- Al(CH3)3 adsorbed on Ru(0001) already carrying 5.9 Cl adatoms per square nanometre, simulation cell of 1.02 nm² in the surface plane: r2SCAN+rVV10//rev-vdW-DF2 (remark: the same calculation in rev-vdW-DF2 missed its lab check on clean surfaces; an adsorbed state may be short-lived) change in adsorption energy from the clean surface (positive if weaker) 0.86 eV
- MoO2I2 adsorbed on Mo(110) already carrying 10.7 CO adsorbates per square nanometre, simulation cell of 1.12 nm² in the surface plane: rev-vdW-DF2 (remark: this method missed its lab check on clean surfaces; the layer rearranges into a higher form than its reference, and a lower one may exist; it may split as it lands) change in adsorption energy from the clean surface (positive if weaker) 4.47 eV
- atomic hydrogen bound to Ir(211) in the presence of 2.2 preadsorbed acac ligands per nm², 1.82 nm² cell, acac: acetylacetonate: r2SCAN+rVV10//rev-vdW-DF2 (remark: the same calculation in rev-vdW-DF2 missed its lab check on clean surfaces; the clean surface's cell may differ in width) change in adsorption energy from the clean surface (positive if weaker) 0.29 eV
- RhH(PF3)4 adsorbed on Rh(111) already carrying 5.7 CO adsorbates per square nanometre, simulation cell of 1.57 nm² in the surface plane: optB88-vdW//rev-vdW-DF2 (remark: the same calculation in rev-vdW-DF2 missed its lab check on clean surfaces; it binds differently on the clean surface) change in adsorption energy from the clean surface (positive if weaker) -0.04 eV